{"compound": "CoNi2Pd", "space_group": "P4/mmm, No. 123", "method": "WC", "density of states N(E) averaged over approximately E_F ± 0.2 eV [states/eV per atom]": 1.079, "mean carrier speed at the Fermi energy [10⁵ m/s]": 3.193, "spin polarization ratio near the Fermi energy [%]": -66.75, "max. atomic spin moment m_s [μ_B]": 1.861}
{"compound": "Ti4AlC2O", "space_group": "P-6m2, No. 187", "system": "on the lattice of Ti4GaC2O", "method": "HISS", "density of states N(E) averaged over approximately E_F ± 0.2 eV [states/eV per atom]": 0.251}
{"compound": "Zn2SnGeP4", "space_group": "C2, No. 5", "system": "C2 order", "method": "DFT-r2SCAN", "orientationally averaged effective hole mass (harmonic average) [mₑ]": 0.221, "total-energy difference E − E(ordered I-4) [meV atom⁻¹]": 3.605}
{"compound": "Ge5C7", "space_group": "Cm", "system": "-1.2% biaxial strain in the (001) plane", "method": "DFT-r2SCAN", "volume per atom [A^3/atom]": 11.0}
{"compound": "Cu3In2", "space_group": "C2/m", "method": "DFT-r2SCAN", "calculated VBM–CBM gap [eV]": 0.00}
{"compound": "Ni4Sn3In", "space_group": "Cm, No. 8", "method": "SG4", "volume per atom [A^3/atom]": 16.8}
{"compound": "V6Ni3Pt", "space_group": "Amm2", "system": "at 12 GPa", "method": "DFT-r2SCAN", "remark": "doubtful", "cell length b [Å]": 3.491}
{"compound": "Li7Ni3", "space_group": "C2/m", "system": "on the lattice of Pd7Ni3", "method": "DFT-r2SCAN", "average nearest-neighbor distance [Å]": 2.514, "mean distance between the lithium site and the 12 closest atoms [Å]": 2.715}